DFT results

Formula; Symmetry; Functional; Reflectance at a wavelength of 450 nm [%]; Reflectance at a wavelength of 550 nm [%]; Reflectance at a wavelength of 633 nm [%]; Reflectance at a wavelength of 650 nm [%]
Sc2Sn; P63/mmc; DFT (r2SCAN); 46; 51; 47; 47
WPt2; Immm, No. 71; DFT (r2SCAN); 57; 54; 55; 57
Mg3Rh4Sn; P4/mmm, No. 123; DFT (r2SCAN); 50; 55; 55; 56
Sr2YZn4Si4; Immm, No. 71; DFT (r2SCAN); 48; 44; 42; 41
YZrP; I4/mmm, No. 139; DFT (r2SCAN); 43; 48; 47; 48
Ag2CdGeO4; I-4, No. 82; DFT (r2SCAN); 18; 17; 17; 17
Sr2AgAu3Al4; P-4m2; DFT (r2SCAN); 64; 65; 65; 66
CuBi; Pmma; r2SCAN+rVV10; 58; 56; 59; 59
Ta3Pt4; I4/mmm; DFT (r2SCAN); 55; 49; 46; 47
ScTaFe2; P4/mmm, No. 123; DFT (r2SCAN); 52; 49; 53; 54
Ba3Zn4Ga2; C2/m; DFT (r2SCAN); 36; 51; 61; 62
CaIr4Sn6; I-42m, No. 121; DFT (r2SCAN); 46; 48; 41; 40